When CaSi₂ (calcium disilicide) (space group R3̄m, rhombohedral) (Si-rich by 0.2 at.%) is calculated with RPBE + transition-state theory with r2SCAN vibrations (remark: the same calculation in r2SCAN missed its lab check on diffusion in compounds; a lower path may exist), the local Arrhenius slope −kB ∂ln D/∂(1/T) at 300 °C for net-transport, non-tracer D of Ca along c is 4.07 eV, the log₁₀ of the c-axis Ca diffusivity for net mass transport (not the tracer diffusivity) in cm²/s at 100 °C is -53.6, the log₁₀ of the c-axis Ca diffusivity for net mass transport (not the tracer diffusivity) in cm²/s at 300 °C is -34.4 and the log₁₀ of the c-axis Ca diffusivity for net mass transport (not the tracer diffusivity) in cm²/s at 400 °C is -29.1.